In₂Ag₇Au₃ (P2/m), Sn dopant on an In site, 1/4 substitution
functional: r2SCAN
near-Fermi-level density of states (DOS, window half-width ≈ 0.4 eV): 0.302 states/eV per atom

Ni₄Fe₂AlMgC₂ (I4/mmm)
functional: WC
near-Fermi-level density of states (DOS, window half-width ≈ 0.4 eV): 0.558 states/eV per atom

TcNa₂I₆ (R3̄), free-standing 2D crystal, 2 monolayers
functional: rVV10
work function: 5.93 eV

HfCu2 (P6/mmm)
functional: vdW-DF2
near-Fermi-level density of states (DOS, window half-width ≈ 0.4 eV): 0.541 states/eV per atom

(010)-oriented Al₃In₂PAs₄ surface (Cm), film 8.2 angstroms in thickness
functional: rev-vdW-DF2
valence band maximum below the vacuum level: 5.43 eV

(110)-oriented Cs₅HF₄ surface (I4/m), film 20.1 angstroms in thickness
functional: HSE12s
calculated bandgap energy: 3.09 eV

LaNi2GeN (C2/c), neutral Ni vacancy, 30-atom cell
functional: LDA
near-Fermi-level density of states (DOS, window half-width ≈ 0.4 eV): 0.633 states/eV per atom

SnHf₂S₅Se, In dopant on a Hf site (next to 6 S) in a sheet, 1/6 substitution
functional: PBEsol
remark: doubtful
work function: 6.39 eV

(101̄0)-oriented Ga₃ZnSc₃Ge₂ surface (P6̄2m), film 11.8 angstroms in thickness
functional: LDA
work function: 3.57 eV

RhNb₃ (Pm3̄n), Sb dopant on a Rh site, 1/8 substitution
functional: TM
remark: doubtful: it includes the strain energy of another functional's geometry
substitution energy: -0.06 eV

Au₄Pt (I4/m)
functional: r2SCAN
lattice constant a: 6.440 Å
unit-cell parameter c: 4.103 Å
ρ: 19.18 g/cm^3
mean NN distance: 2.871 Å
minimum nearest-neighbour distance: 2.869 Å

(001)-oriented Nb₄SbSe₈ surface (F4̄3m), film 5.3 angstroms in thickness
functional: vdW-DF2
calculated bandgap energy: 0.00 eV